Simulation summary

Within LDA, ZnCd₂MgTe₄ (R3m) is found to have a calculated bandgap energy of 0.82 eV.

NbCuGe (I4/mmm) was studied in GGA-PBEsol, where its lowest optical phonon frequency at Γ (imaginary shown as negative) equals 112.0 cm-1, its phonon-limited in-plane resistivity ρab at 300 K equals 22.51 μΩ cm, its phonon-induced electrical resistivity in the c direction at 300 K equals 24.76 μΩ cm, its electron-phonon mass enhancement parameter λ equals 0.213 and its conduction-electron mean free path at 300 K equals 12.04 nm.

Within DD-r2SCANH, Mg5ZnO6 (P4/mmm) is found to have a calculated direct band gap of 7.101 eV.

Within HSE, Ag₃NaCl₂I₂ (C2) is found to have a calculated direct band gap of 2.978 eV and a hole eff. mass (directional harmonic avg.) of 0.878 m0.

Rh3CoGa2 (P-3m1) was studied in GGA-PBEsol, where its net magnetic moment μ equals 0.45 μB/atom.

RbNa2CuO2 (Pnnm) was studied in MACE-MPA-0 (machine-learned potential), where its compression modulus equals 35 GPa.

Within r²SCAN, AuRb₃KICl₂ (Pm) is found to have an average electron effective mass of 0.73 m0.

Within SevenNet-l3i5+D3(BJ) (machine-learned potential), AlInTe₃ (Cmc2₁) is found to have an E_form of -0.30 eV atom⁻¹.

KNa2P (Pmmn) (+1.5% biaxial strain in the (001) plane) was studied in PET-OMAD-S (machine-learned potential), where its ΔE vs. the undeformed cell equals 1.286 meV per atom and its average in-plane stress (tensile positive) equals 0.501 GPa.

Ta4Pt (Fmmm) was studied in HSE, where its lowest optical phonon frequency at Γ (imaginary shown as negative) equals 35.61 cm-1.

Al3BN2P2 (P-4m2) was studied in HSE, where its calculated direct band gap equals 1.233 eV.

Ga5Al3As8 (P3m1) was studied in r²SCAN, where its V/N equals 22.8 Å^3/atom.

Within GGA-PBEsol, Al₂MgGeN₄ (I4̄2m) is found to have an average electron effective mass of 0.32 m0.

Within r²SCAN, Au₃Zr₂Al (P4/mmm) is found to have a V/N of 18.3 Å^3/atom.

NiMo₃ (Pm3̄n) (fixed Ta₃Ni cell) was studied in r²SCAN, where its average nearest-neighbour interatomic distance equals 2.607 angstrom and its average distance from the Mo site to its 14 nearest neighbors equals 2.943 angstrom.

Ir₃Pd₃GeSi₂ (P6̄) was studied in HSE, where its N(E) within ~0.2 eV of EF equals 0.474 states/eV per atom.